First-principles data

[r2SCAN] Y3RhO (yttrium rhodium oxide) in Cmcm: resistivity times mean free path along worst axis = 53.5 ×10⁻¹⁶ Ω m², spin polarisation of current = 7 %
[r2SCAN+U] MnRhAsO6 in P-31c: electrons per atom (filled shells, Mn 3d) = 4.9, band centre from the Fermi level (filled shells, Mn 3d) = -3.48 eV, electrons per atom (filled shells, Rh 4d) = 6.9, band centre from the Fermi level (filled shells, Rh 4d) = -3.60 eV, electrons per atom (filled shells, As 4s) = 0.7, band centre from the Fermi level (filled shells, As 4s) = -10.11 eV